TASK run on near-interfacial V_Si center in a SiO2-on-Si(111) stack, 8.0 Å into Si from interface 1, 4-fold Si-coordinated site (remark: one site in one model; a metastable level in HSE06; a nearby site is lower; a lower state of another sort isn't counted; the same calculation in HSE06 missed its lab check) finished: E(0/-1) − E_V, with E_V of Si = 0.76 eV, E(-1/-2) − E_V, with E_V of Si = 0.73 eV
DFT (r2SCAN) run on H_i close to the Si(001)–HfSiO4 boundary, 4.1 Å into the amorphous HfSiO4 from interface 2, the lower (001) face of Si against HfSiO4, bonded to 1 O at charge +1, bonded to 1 Hf + 1 Si at charge -1 (remark: one site in one model; one charge is only metastable; includes a wider rearrangement of the stack; the same calculation in HSE06 missed its lab check) finished: E(+1/-1) − E_V, with E_V of Si = 0.81 eV
hybrid DFT (HSE06) run on N vacancy with added F near the Si3N4/Si(001) interface, z = 3.7 Å into amorphous Si3N4, with z = 0 at interface 1 (remark: one site in one model; this method missed its lab check) finished: E(+2/0) − E_V, with E_V of Si = 0.20 eV
DFT (r2SCAN) run on vacancy on the Si site with added H near the HfO2/Si(001) interface, 3.1 Å deep in Si, interface 1, top HfO2/Si(001) interface (remark: one site in one model; one charge is only metastable; the same calculation in HSE06 missed its lab check) finished: E(-1/-2) − E_V, with E_V of Si = 1.14 eV
HISS run on interstitial H near the interfaces of the Si(001)/SiO2/Hf0.5Zr0.5O2 stack, amorphous SiO2 side, 0.7 Å from Si/SiO2 interface 1 at the upper Si(001) face, +1 charge state bonded to 2 Si, -1 state to 1 Si (remark: one site in one model; not converged with the cell's size; its depth differs with its charge; the same calculation in HSE06 missed its lab check) finished: E(+1/-1) − E_V, with E_V of Si = 0.97 eV
HISS run on interstitial H near the interface of Al2O3 on Si(001), 0.8 Å into the Si from interface 1, the upper (001) face of Si against Al2O3, bonded to 1 O at charge +1, bonded to 1 Si at charge -1 (remark: one site in one model; one charge is only metastable; its rebonding leaves an atom further out short of a bond; its depth differs with its charge; the same calculation in HSE06 missed its lab check) finished: E(+1/-1) − E_V, with E_V of Si = 1.55 eV
TASK run on near-interfacial V_Si center in a Si2N2O-on-Si(001) stack, 2.3 Å into Si from interface 1, 4-fold Si-coordinated site (remark: one site in one model; a nearby site is lower; a lower state of another sort isn't counted; includes a wider rearrangement of the stack; the same calculation in HSE06 missed its lab check) finished: E(+1/0) − E_V, with E_V of Si = 0.38 eV
HISS run on La substituting for Si near the interface between Si4O5N2 and Si(001), 1.5 Å deep in the a-Si4O5N2 layer measured from interface 2, bonded to 1 N and 3 O (remark: one site in one model; one charge is only metastable; the same calculation in HSE06 missed its lab check) finished: E(+1/0) − E_V, with E_V of Si = -0.21 eV